Simulation summary

DD-RSH-CAM predicts that a Sr_{Ge} center in rutile germanium oxide (remark: a further charge may be stable) has a highest stable charge q of 0.00 e and a minimum stable charge state of -2 e. r²SCAN with HSE06 band edges gives a Li_{In} center in InAl3P4 [P-43m] (alloy with ordered site occupancies) (remark: a further charge may be stable) a highest stable charge q of 0.00 e and a minimum stable charge state of -2 e. DD-RSH-CAM predicts that a La_{Zr} center in zirconium orthosilicate [I4_1/amd] (remark: a lower state may be missing; a further charge may be stable; this method missed its lab check) has a highest stable charge q of 1 e and a minimum stable charge state of -1 e. HSE06 gives a Ca_{Al} center in Ga3AlP4 [P-43m] (alloy with ordered site occupancies) (remark: a further charge may be stable; not checked against measurements) a highest stable charge q of 0.00 e and a minimum stable charge state of -1 e.